Relaxed structures from a DFT study of HfCp2Me2 adsorbed on amorphous Al2O3 with 7.2 OH per nm²

They can include metastable forms and reference structures, such as a clean host or a free molecule. Learned potentials proposed many of the starting structures, and made any amorphous part.

A slab (Al36C12H30HfO61), relaxed in r2SCAN+rVV10 with the first 52 atoms held:
140
Lattice="10.3634 0 0 -0.0736 10.699 0 0 0 33" pbc="T T F"
H 0.559 4.656 5
H 9.607 0.713 5.199
H 5.632 10.403 5.731
O 0.467 5.129 5.829
O 9.748 10.666 5.761
H 9.216 6.821 6.071
O 5.081 10.394 6.52
H 5.85 3.325 6.611
H 1.074 0.032 6.696
O 8.667 6.339 6.703
O 9.895 2.857 6.856
O 7.309 9.059 6.923
O 7.394 1.112 7.008
O 5.21 2.731 7.013
O 2.407 3.369 7.13
Al 9.449 4.684 7.081
Al 1.776 5.05 7.104
O 2.843 6.349 7.106
Al 8.641 10.293 7.097
O 1.708 0.529 7.281
Al 1.059 2.227 7.485
Al 5.694 1.061 7.626
O 7.882 4.029 7.639
O 9.609 8.793 7.656
Al 5.698 9.097 7.78
Al 8.473 2.212 7.85
Al 8.071 7.673 7.858
O 3.776 9.044 8.201
Al 3.864 3.176 8.336
O 0.419 4.942 8.326
O 9.387 0.712 8.424
Al 3.141 7.388 8.432
O 4.031 1.361 8.509
O 6.329 7.542 8.528
Al 2.936 10.63 8.5
O 5.972 10.427 8.972
Al 6.879 4.149 9.114
O 0.801 2.328 9.245
O 5.134 4.168 9.174
Al 10.305 8.272 9.16
O 1.593 7.613 9.329
O 9.011 7.104 9.36
O 7.605 2.534 9.503
O 2.728 4.054 9.619
Al 0.226 0.58 9.739
O 4.096 6.629 9.674
Al 0.954 4.024 9.782
O 1.936 10.629 9.955
O 7.274 5.504 10.122
Al 5.875 6.843 10.183
O 9.971 9.604 10.252
Al 4.009 4.947 10.604
Al 5.888 10.118 10.64
Al 8.892 5.936 10.699
O 10.052 4.548 10.948
Al 8.015 1.815 11.087
Al 1.986 7.266 11.083
O 9.743 1.324 11.213
O 6.375 8.447 11.193
O 4.389 10.528 11.499
O 6.89 0.549 11.575
O 2.475 5.648 11.568
O 5.233 5.974 11.622
O 0.262 7.416 11.657
Al 2.554 10.393 11.688
O 4.512 3.572 11.771
Al 10.095 9.119 11.897
O 2.729 8.531 12.067
O 7.637 3.124 12.179
O 2.316 1.418 12.34
O 8.607 5.925 12.51
O 0.877 10.223 12.533
Al 0.397 1.202 12.713
Al 3.499 2.586 12.838
Al 6.014 3.335 12.779
Al 9.665 4.358 12.802
Al 7.065 8.505 12.875
Al 5.356 0.23 13.038
O 8.816 8.612 12.963
O 0.303 2.918 13.312
Al 2.264 5.351 13.31
Al 5.124 6.142 13.326
O 5.083 1.907 13.48
O 0.544 5.508 13.532
Al 9.951 7.033 13.457
H 1.233 3.248 13.647
O 2.63 3.739 13.804
O 6.485 7.145 13.809
O 6.631 9.992 13.788
O 9.414 0.919 13.943
O 6.042 4.715 13.917
O 3.485 6.566 13.883
Al 2.843 8.333 13.941
O 3.909 9.952 13.907
Al 7.636 5.627 14.094
O 0.97 8.043 14.17
O 8.651 4.135 14.341
Al 8.046 10.655 14.67
Al 9.148 2.511 14.865
O 8.851 6.733 14.943
H 3.949 10.082 14.869
H 0.777 8.428 15.033
O 7.618 1.556 15.376
H 8.573 7.578 15.353
O 2.981 8.6 15.709
H 2.79 1.092 15.829
O 8.52 9.409 15.787
H 6.912 1.771 16.001
O 10.19 2.524 16.238
H 3.618 3.582 16.264
H 2.849 7.843 16.28
C 3.669 1.371 16.394
H 0.241 3.349 16.491
C 4.102 2.693 16.634
H 8.884 9.647 16.641
C 4.573 0.483 17.043
H 4.424 10.104 17.05
C 5.252 2.635 17.448
H 1.741 10.021 17.371
C 5.547 1.27 17.701
H 5.785 3.481 17.857
H 0.271 1.387 18.121
H 1.599 3.867 18.19
H 6.348 0.901 18.325
C 1.686 10.456 18.36
H 3.155 4.502 18.721
C 0.943 0.836 18.765
Hf 3.307 1.67 18.826
C 2.409 3.724 18.915
H 3.231 9.288 19.47
C 2.491 10.075 19.462
H 1.978 3.915 19.903
C 1.23 1.109 20.126
H 5.447 2.674 20.38
C 2.225 0.205 20.558
C 4.682 1.915 20.575
H 0.778 1.886 20.721
H 5.208 1 20.871
H 4.107 2.243 21.448
H 2.665 0.164 21.541

A slab (Al36C12H30HfO61), relaxed in r2SCAN+rVV10 with the first 52 atoms held:
140
Lattice="10.3634 0 0 -0.0736 10.699 0 0 0 33" pbc="T T F"
H 0.559 4.656 5
H 9.607 0.713 5.199
H 5.632 10.403 5.731
O 0.467 5.129 5.829
O 9.748 10.666 5.761
H 9.216 6.821 6.071
O 5.081 10.394 6.52
H 5.85 3.325 6.611
H 1.074 0.032 6.696
O 8.667 6.339 6.703
O 9.895 2.857 6.856
O 7.309 9.059 6.923
O 7.394 1.112 7.008
O 5.21 2.731 7.013
O 2.407 3.369 7.13
Al 9.449 4.684 7.081
Al 1.776 5.05 7.104
O 2.843 6.349 7.106
Al 8.641 10.293 7.097
O 1.708 0.529 7.281
Al 1.059 2.227 7.485
Al 5.694 1.061 7.626
O 7.882 4.029 7.639
O 9.609 8.793 7.656
Al 5.698 9.097 7.78
Al 8.473 2.212 7.85
Al 8.071 7.673 7.858
O 3.776 9.044 8.201
Al 3.864 3.176 8.336
O 0.419 4.942 8.326
O 9.387 0.712 8.424
Al 3.141 7.388 8.432
O 4.031 1.361 8.509
O 6.329 7.542 8.528
Al 2.936 10.63 8.5
O 5.972 10.427 8.972
Al 6.879 4.149 9.114
O 0.801 2.328 9.245
O 5.134 4.168 9.174
Al 10.305 8.272 9.16
O 1.593 7.613 9.329
O 9.011 7.104 9.36
O 7.605 2.534 9.503
O 2.728 4.054 9.619
Al 0.226 0.58 9.739
O 4.096 6.629 9.674
Al 0.954 4.024 9.782
O 1.936 10.629 9.955
O 7.274 5.504 10.122
Al 5.875 6.843 10.183
O 9.971 9.604 10.252
Al 4.009 4.947 10.604
Al 5.889 10.117 10.64
Al 8.892 5.936 10.7
O 10.052 4.549 10.948
Al 8.016 1.815 11.087
Al 1.987 7.266 11.084
O 9.743 1.323 11.212
O 6.377 8.447 11.195
O 4.391 10.527 11.498
O 6.89 0.549 11.575
O 2.476 5.648 11.569
O 5.233 5.975 11.622
O 0.263 7.415 11.658
Al 2.555 10.392 11.688
O 4.513 3.572 11.768
Al 10.096 9.118 11.897
O 2.729 8.531 12.068
O 7.639 3.125 12.178
O 2.318 1.417 12.341
O 8.609 5.924 12.512
O 0.877 10.223 12.533
Al 0.397 1.202 12.712
Al 3.502 2.586 12.835
Al 6.016 3.336 12.777
Al 9.666 4.357 12.802
Al 7.067 8.506 12.878
Al 5.361 0.23 13.036
O 8.819 8.611 12.965
O 0.306 2.918 13.306
Al 2.266 5.349 13.31
Al 5.126 6.143 13.326
O 5.087 1.908 13.475
O 0.546 5.508 13.532
Al 9.954 7.032 13.459
H 1.234 3.247 13.642
O 2.635 3.738 13.805
O 6.487 7.146 13.81
O 6.635 9.995 13.79
O 9.413 0.922 13.941
O 6.044 4.715 13.916
O 3.487 6.565 13.883
Al 2.845 8.333 13.943
O 3.915 9.95 13.906
Al 7.639 5.626 14.096
O 0.973 8.043 14.173
O 8.653 4.133 14.343
Al 8.05 10.656 14.675
Al 9.156 2.511 14.871
O 8.853 6.731 14.944
H 3.957 10.081 14.868
H 0.778 8.432 15.035
O 7.63 1.554 15.394
H 8.577 7.577 15.355
H 2.859 1.212 15.693
O 2.991 8.597 15.71
O 8.531 9.407 15.786
H 6.929 1.769 16.023
O 10.214 2.512 16.228
H 3.761 3.66 16.224
C 3.712 1.446 16.316
H 2.837 7.838 16.274
H 0.313 3.317 16.462
C 4.185 2.744 16.604
H 8.88 9.645 16.646
C 4.543 0.51 16.992
H 4.352 10.135 16.971
H 1.095 0.162 17.072
C 5.288 2.623 17.474
C 5.513 1.243 17.715
H 5.834 3.438 17.926
H 1.795 4.098 17.96
C 1.313 0.264 18.124
H 6.266 0.829 18.369
H 2.692 9.319 18.515
Hf 3.233 1.726 18.726
H 0.091 2.026 18.672
C 2.438 3.823 18.805
H 3.272 4.535 18.807
C 2.129 10.161 18.887
C 0.778 1.254 18.979
H 1.853 3.991 19.714
C 2.141 10.661 20.208
C 1.343 1.073 20.261
H 5.284 2.663 20.419
C 4.534 1.874 20.542
H 5.078 0.959 20.799
H 2.733 10.282 21.026
H 1.166 1.696 21.125
H 3.923 2.13 21.415
